With transition-state theory on r²SCAN+rVV10, we obtain for an isolated silver adatom on the (111) surface of copper subjected to 1.5% tensile biaxial strain (remark: not checked against measurements; only a scale, as the barrier is under 3 kT) a rate constant k_hop(25 °C) per path, easiest direction of 2e+11 s⁻¹, a rate constant k_hop(100 °C) per path, easiest direction of 2.9e+11 s⁻¹, a rate constant k_hop(250 °C) per path, easiest direction of 4.5e+11 s⁻¹ and a rate constant k_hop(400 °C) per path, easiest direction of 5.6e+11 s⁻¹.